Simulation summary

When the reaction MoOCl4(g) + 4 SiH3CH3(g) → MoSi2(s) + 2 SiCl2(g) + CO(g) + 15/2 H2(g) + 3 CH3(g) is calculated with ωB97M(2) with measured sublimation enthalpies and rev-vdW-DF2's formation energy of the solid (remark: the same calculation in ωB97M-V missed its lab check), the enthalpy change of the reaction at 298 K is 6.16 eV.

When La/F co-substituted polar orthorhombic ZrO2, La at 12.5% of the cation sublattice and F at 6.25% of the anion sublattice (fully relaxed Zr28La4O60F4 supercell, one special quasi-random structure) is calculated with DFT (PBEsol) (remark: not checked against measurements), the a-axis lattice constant is 5.327 Å, the b-axis lattice parameter is 5.127 Å and the unit-cell dimension along the c axis is 5.178 Å.

When the gas-phase ion-pair formation e⁻ + GeCpMe3 → GeCpMe2⁺ + CH3⁻ + e⁻ is calculated with r²SCAN-D4//ωB97X-D3(BJ) (remark: not checked against measurements), the thermodynamic threshold (T = 0 K) is 9.00 eV.

When Br–Si bond scission of SiBr* to Br* + Si* over Mo(110) is calculated with optB88-vdW//rev-vdW-DF2 (remark: the same calculation in rev-vdW-DF2 missed its lab check; the saddle is mainly another motion than the bond's breaking), the activation barrier relative to the adsorbed reactant is 0.25 eV.

We ran ωB97M-V//r²SCAN+rVV10 on the reaction Al(OCH3)2* + F* + CH3OH(g) → Al(OCH3)3* + HF(g) at a top Al atom (originally bonded to 3 F and 3 O) on fluorinated α-Al2O3 (0001) surface with an F coverage of 10.2 nm⁻² (rebuilt surface, 1.37 nm² simulation cell) (remark: not checked against measurements; the starting site has a lower form; the surface has many rebuilt forms, and lower ones may exist) and found that its ligand-uptake reaction energy is 0.04 eV.

We ran ωB97M-V//r²SCAN+rVV10 on SiMe3(NMe2) adsorbed on bare bixbyite In2O3(111) (molecularly adsorbed at 0.56 per nm²) (remark: not checked against measurements) and found that its adsorption energy E_ads (negative = exothermic) is -1.50 eV.

We ran r2SCAN meta-GGA on Au on Si's site in NiSi in Pnma and found that its Bader charge on Au is -0.51 e, its Au magnetic moment is 0.0 Bohr magnetons, its relaxation volume ΔV_rel is 6.6 Å3, its minimum Au-Ni distance is 2.49 Å and its minimum Au-Si distance is 2.62 Å.

We ran r2SCAN meta-GGA on In-substituted wurtzite Al0.67Sc0.33N (12.5% cation-site substitution) (stress-free, Al26Sc16In6N48 SQS supercell, one configuration, monodomain) (remark: the same calculation in r2SCAN+rVV10 missed its lab check) and found that its d33 piezoelectric coefficient is 19.1 pm/V, its d31 piezoelectric coefficient is -7.1 pm/V, its d15 piezoelectric coefficient is -2.8 pm/V and its thin-film piezoelectric coefficient d33,f along c, substrate-clamped is 10.64 pm/V.

When rock salt Al0.67Sc0.33N with Zn on 12.5% of the cation sites and compensating vacancies on 4.17% of the N sites (stress-free, one quasi-random Al26Sc16Zn6N46 cell) is calculated with r2SCAN meta-GGA (remark: the same calculation in HSE06 missed its lab check), the computed band gap (counting any defect levels) is 1.30 eV.

When the gas-phase reaction W(C6H6)2 → W(C6H6) + C6H6 is calculated with ωB97M(2)//PBE0-D3(BJ) (remark: not checked against measurements; far from the other functionals; a ground state's spin is unsure), the ΔrH(298 K) is 427.0 kJ/mol.

When C on N's site next to a vacancy of O in Si2N2O in Cmc21 (charge +2, spin 1/2, about C1 symmetry, nucleus: O with 2 Si at 1.61 to 1.63 Å, 2.77 Å from the atom with the most spin) is calculated with HSE06 hybrid DFT, the smallest-magnitude principal value of the ¹⁷O hyperfine tensor is -15.5 MHz, the intermediate-magnitude principal value of the ¹⁷O hyperfine tensor is -15.6 MHz, the largest-magnitude principal value of the ¹⁷O hyperfine tensor is -25.4 MHz and the A_iso^core(¹⁷O) is 2.19 MHz.

When TaF3* → TaF2* + F* on the Si-terminated TaSi2(10-12) surface is calculated with harmonic transition-state theory on RPBE//rev-vdW-DF2, the log10 of the forward rate coefficient in s⁻¹ at 200 °C is 9.3, the log10 of the forward rate coefficient in s⁻¹ at 300 °C is 10.0, the log10 of the forward rate coefficient in s⁻¹ at 400 °C is 10.5, the log10 of the reverse rate constant in s⁻¹ at 300 °C, per site at unit coverages is 5.7 and the log10 of the reactive sticking coefficient at 300 °C is 0.0.

We ran r2SCAN meta-GGA on NiAl in Pm-3m (in shear on (110) along [001], other stresses relaxed) (remark: past the first instability in r2SCAN) and found that its frequency of the softest non-translational phonon mode in a small supercell under 21% shear strain (negative values denote imaginary modes) is -1.75 THz.

When the H-loss channel forming CH2C⁻ in DEA to gaseous C2H3 (parent molecule: vinyl radical) is calculated with ωB97M-V//ωB97X-D3(BJ) (remark: not checked against measurements), the thermodynamic threshold (T = 0 K) is 2.82 eV.

We ran HSE06 ΔSCF on r²SCAN geometries on an O atom (neighbours Ga at 1.88 Å (which has 5 O), Zn at 2.10 Å (5 O), In at 2.14 Å (5 O), In at 2.35 Å (5 O); 2.62 Å from the defect) at an O vacancy (charge 0; the missing O was bonded to 3 In and 1 Zn; nearest metals Zn at 1.6 Å, In at 2.0 Å, In at 2.3 Å, In at 2.5 Å and Zn at 3.0 Å) in InGaZnO4 in the amorphous phase (remark: not checked against measurements; a learned potential made the glass) and found that its O 1s chemical shift in binding energy, referenced to the average of all O sites in the defect-free film is -0.06 eV.

When the reaction SiCl2SiCl3* → SiCl3* + SiCl2* on Si-terminated C54-TiSi2(111) precovered with 8.8 Si per nm² (lateral cell area: 1.36 nm²) is calculated with harmonic transition-state theory on RPBE//rev-vdW-DF2 (remark: the barrier may be too high, as the path starts above the reactants' lowest state), the log10 of the forward rate coefficient in s⁻¹ at 200 °C is -0.5, the log10 of the forward rate coefficient in s⁻¹ at 300 °C is 1.8, the log10 of the forward rate coefficient in s⁻¹ at 400 °C is 3.5 and the log10 of the reverse rate constant in s⁻¹ at 300 °C, per site at unit coverages is 0.8.